{"compound": "Zn2SnO4 (P4122) with Sb on 3.12% of the Zn sites (7.7×10²⁰ cm⁻³)", "system": "periodic array of neutral dopants, site beside 4 O, at the undoped r2SCAN lattice, site symmetry 2, no spin-orbit coupling", "method": "TASK on r2SCAN geometries", "remark": "not checked against measurements", "dopant scattering potential for electrons (rms matrix element times cell volume, between states 0.63 Å⁻¹ apart and 1.11 eV from the band edge) [eV Å³]": 180}
{"compound": "ZnO (space group P6_3mc) doped with 5.9×10²⁰ cm⁻³ of Cd replacing 1.39% of the Zn atoms", "system": "periodic array of neutral dopants, at the undoped r2SCAN lattice, no spin-orbit coupling", "method": "LAK on r2SCAN geometries", "remark": "not checked against measurements", "dopant scattering potential for electrons (rms matrix element times cell volume, between states 0.40 Å⁻¹ apart and 0.54 eV from the band edge) [eV Å³]": 43}
{"compound": "ZnO (space group P6_3mc) doped with 5.9×10²⁰ cm⁻³ of Ca replacing 1.39% of the Zn atoms", "system": "periodic array of neutral dopants, at the undoped r2SCAN lattice, no spin-orbit coupling", "method": "LAK on r2SCAN geometries", "remark": "not checked against measurements", "dopant scattering potential for electrons (rms matrix element times cell volume, between states 0.40 Å⁻¹ apart and 0.54 eV from the band edge) [eV Å³]": 48}
{"compound": "cubic SrTiO3 (Pm-3m) with Zr on 6.25% of the Ti sites (1.0×10²¹ cm⁻³)", "system": "periodic array of neutral dopants, at the undoped r2SCAN lattice, no spin-orbit coupling", "method": "DFT-r2SCAN", "remark": "not checked against measurements; forms that distort the whole host were lower", "dopant scattering potential for electrons (rms matrix element times cell volume, between states 0.80 Å⁻¹ apart and 0.09 eV from the band edge) [eV Å³]": 68}
{"compound": "Ti-substituted In₂O₃ (Ia-3, 1.56% of In atoms replaced, dopant density 4.8×10²⁰ cm⁻³)", "system": "periodic array of neutral dopants, site beside 6 O, at the undoped r2SCAN lattice, site symmetry 2, no spin-orbit coupling", "method": "TASK on r2SCAN geometries", "remark": "not checked against measurements; another form is close in energy, and other methods may prefer it", "dopant scattering potential for electrons (rms matrix element times cell volume, between states 0.54 Å⁻¹ apart and 0.99 eV from the band edge) [eV Å³]": 88}
{"compound": "Se-site-doped 2H-WSe₂ (P63/mmc) with an atomic ratio Br/(Se + Br) of 2.08% (6.7×10²⁰ cm⁻³)", "system": "bulk layered crystal, periodic array of neutral dopants, at the undoped r2SCAN+rVV10 lattice, no spin-orbit coupling", "method": "r2SCAN on r2SCAN+rVV10 geometries", "remark": "not checked against measurements", "dopant scattering potential for electrons (rms matrix element times cell volume, between states 0.64 Å⁻¹ apart and 0.01 eV from the band edge) [eV Å³]": 45}
{"compound": "GaN (P63mc) with Y on 6.25% of the Ga sites (2.7×10²¹ cm⁻³)", "system": "periodic array of neutral dopants, at the undoped r2SCAN lattice, no spin-orbit coupling", "method": "DFT-r2SCAN", "remark": "not checked against measurements", "dopant scattering potential for electrons (rms matrix element times cell volume, between states 0.61 Å⁻¹ apart and 1.21 eV from the band edge) [eV Å³]": 37}
{"compound": "Si3Ge (P-4m2) with Te on 1.04% of the Si sites (3.8×10²⁰ cm⁻³)", "system": "ordered alloy, periodic array of neutral dopants, site beside 2 Si and 2 Ge, at the undoped r2SCAN lattice, site symmetry mm2, no spin-orbit coupling", "method": "TASK on r2SCAN geometries", "remark": "not checked against measurements; another form is close in energy, and other methods may prefer it", "dopant scattering potential for electrons (rms matrix element times cell volume, between states 0.57 Å⁻¹ apart and 0.21 eV from the band edge) [eV Å³]": 21}
{"compound": "CdSe:Al (wurtzite, P6₃mc) with Al replacing 1.39% of the Cd atoms (2.4×10²⁰ cm⁻³)", "system": "periodic array of neutral dopants, at the undoped r2SCAN+rVV10 lattice, no spin-orbit coupling", "method": "DFT-r2SCAN", "remark": "not checked against measurements", "dopant scattering potential for electrons (rms matrix element times cell volume, between states 0.30 Å⁻¹ apart and 0.56 eV from the band edge) [eV Å³]": 100}
{"compound": "SiGe (F-43m) with Pb on 1.56% of the Si sites (3.7×10²⁰ cm⁻³)", "system": "ordered alloy, periodic array of neutral dopants, at the undoped r2SCAN lattice, no spin-orbit coupling", "method": "LAK on r2SCAN geometries", "remark": "not checked against measurements", "dopant scattering potential for electrons (rms matrix element times cell volume, between states 0.57 Å⁻¹ apart and 0.04 eV from the band edge) [eV Å³]": 44}
{"compound": "InGaZnO4 (R3m) with Y on 11.1% of the Zn sites (1.4×10²¹ cm⁻³)", "system": "crystal with Ga and Zn in separate layers, periodic array of neutral dopants, at the undoped r2SCAN lattice, no spin-orbit coupling", "method": "TASK on r2SCAN geometries", "remark": "not checked against measurements", "dopant scattering potential for electrons (rms matrix element times cell volume, between states 0.73 Å⁻¹ apart and 1.51 eV from the band edge) [eV Å³]": 14}
{"compound": "GaAlAs₂ in the P-4m2 structure with 12.5% Si occupancy of the Ga sublattice (1.4×10²¹ cm⁻³)", "system": "ordered alloy, periodic array of neutral dopants, at the undoped r2SCAN lattice, no spin-orbit coupling", "method": "TASK on r2SCAN geometries", "remark": "not checked against measurements", "dopant scattering potential for electrons (rms matrix element times cell volume, between states 1.11 Å⁻¹ apart and 0.00 eV from the band edge) [eV Å³]": 67}
{"compound": "BAs (F-43m) with C on 1.56% of the B sites (5.7×10²⁰ cm⁻³)", "system": "periodic array of neutral dopants, at the undoped r2SCAN lattice, no spin-orbit coupling", "method": "HSE06 on r2SCAN geometries", "remark": "not checked against measurements", "dopant scattering potential for electrons (rms matrix element times cell volume, between states 0.66 Å⁻¹ apart and 0.01 eV from the band edge) [eV Å³]": 90}
{"compound": "Zn₂SnO₄ (P₄₁₂₂) with 6.25% In substitution for Zn (1.5×10²¹ cm⁻³)", "system": "periodic array of neutral dopants, site beside 6 O, at the undoped r2SCAN lattice, site symmetry 2, no spin-orbit coupling", "method": "HSE06 on r2SCAN geometries", "remark": "not checked against measurements; another form is close in energy, and other methods may prefer it", "dopant scattering potential for electrons (rms matrix element times cell volume, between states 0.81 Å⁻¹ apart and 1.69 eV from the band edge) [eV Å³]": 43}
{"compound": "rutile GeO2 (P42/mnm) with Si on 4.17% of the Ge sites (1.5×10²¹ cm⁻³)", "system": "periodic array of neutral dopants, at the undoped r2SCAN lattice, no spin-orbit coupling", "method": "TASK on r2SCAN geometries", "remark": "not checked against measurements", "dopant scattering potential for electrons (rms matrix element times cell volume, between states 0.73 Å⁻¹ apart and 1.54 eV from the band edge) [eV Å³]": 43}
{"compound": "InSb (F-43m) with Sn on 6.25% of the In sites (9.0×10²⁰ cm⁻³)", "system": "periodic array of neutral dopants, at the undoped r2SCAN+rVV10 lattice, no spin-orbit coupling", "method": "TASK on r2SCAN geometries", "remark": "not checked against measurements", "dopant scattering potential for electrons (rms matrix element times cell volume, between states 0.96 Å⁻¹ apart and 0.72 eV from the band edge) [eV Å³]": 110}
{"compound": "Zn₂SnO₄ (P₄₁₂₂) with 6.25% Hf substitution for Zn (1.5×10²¹ cm⁻³)", "system": "periodic array of neutral dopants, site beside 6 O, at the undoped r2SCAN lattice, site symmetry 2, no spin-orbit coupling", "method": "TASK on r2SCAN geometries", "remark": "not checked against measurements; another form is close in energy, and other methods may prefer it", "dopant scattering potential for electrons (rms matrix element times cell volume, between states 0.81 Å⁻¹ apart and 1.69 eV from the band edge) [eV Å³]": 29}
{"compound": "SnO2 (P42/mnm) with I on 2.08% of the O sites (1.1×10²¹ cm⁻³)", "system": "periodic array of neutral dopants, at the undoped r2SCAN lattice, site symmetry m, no spin-orbit coupling", "method": "TASK on r2SCAN geometries", "remark": "not checked against measurements; another form is close in energy, and other methods may prefer it", "dopant scattering potential for electrons (rms matrix element times cell volume, between states 0.65 Å⁻¹ apart and 1.50 eV from the band edge) [eV Å³]": 120}
{"compound": "GaN (space group P6_3mc) doped with 6.1×10²⁰ cm⁻³ of Sc replacing 1.39% of the Ga atoms", "system": "periodic array of neutral dopants, at the undoped r2SCAN lattice, no spin-orbit coupling", "method": "LAK on r2SCAN geometries", "remark": "not checked against measurements", "dopant scattering potential for electrons (rms matrix element times cell volume, between states 0.40 Å⁻¹ apart and 0.65 eV from the band edge) [eV Å³]": 33}
{"compound": "InAlP₂ in space group P-4m2 doped to 1.4×10²¹ cm⁻³ with S on the P sublattice (6.25% of sites)", "system": "ordered alloy, periodic array of neutral dopants, at the undoped r2SCAN lattice, no spin-orbit coupling", "method": "LAK on r2SCAN geometries", "remark": "not checked against measurements", "dopant scattering potential for electrons (rms matrix element times cell volume, between states 1.11 Å⁻¹ apart and 0.14 eV from the band edge) [eV Å³]": 58}
{"compound": "α-Ga₂O₃ (R-3c) with 1.56 at.% of the Ga sublattice occupied by Si (6.5×10^20 cm^-3)", "system": "periodic array of neutral dopants, at the undoped r2SCAN lattice, no spin-orbit coupling", "method": "LAK on r2SCAN geometries", "remark": "not checked against measurements", "dopant scattering potential for electrons (rms matrix element times cell volume, between states 0.59 Å⁻¹ apart and 1.04 eV from the band edge) [eV Å³]": 11}
{"compound": "Ge-doped BAs (F-43m, 3.12% of B sites substituted, 1.1×10²¹ cm⁻³)", "system": "periodic array of neutral dopants, at the undoped r2SCAN lattice, no spin-orbit coupling", "method": "LAK on r2SCAN geometries", "remark": "not checked against measurements", "dopant scattering potential for electrons (rms matrix element times cell volume, between states 0.66 Å⁻¹ apart and 0.01 eV from the band edge) [eV Å³]": 11}
{"compound": "β polymorph of Ga₂O₃ (C2/m) with 6.3×10²⁰ yttrium atoms per cm³ in place of 1.67% of its gallium atoms", "system": "periodic array of neutral dopants, site beside 6 O, at the undoped r2SCAN lattice, no spin-orbit coupling", "method": "TASK on r2SCAN geometries", "remark": "not checked against measurements", "dopant scattering potential for electrons (rms matrix element times cell volume, between states 0.56 Å⁻¹ apart and 0.92 eV from the band edge) [eV Å³]": 32}
{"compound": "Si₃Ge (P-4m2) with a substitutional Pb concentration of 3.8×10²⁰/cm³ (1.04% of Si lattice sites)", "system": "ordered alloy, periodic array of neutral dopants, site beside 2 Si and 2 Ge, at the undoped r2SCAN lattice, site symmetry mm2, no spin-orbit coupling", "method": "HSE06 on r2SCAN geometries", "remark": "not checked against measurements; another form is close in energy, and other methods may prefer it", "dopant scattering potential for electrons (rms matrix element times cell volume, between states 0.57 Å⁻¹ apart and 0.21 eV from the band edge) [eV Å³]": 34}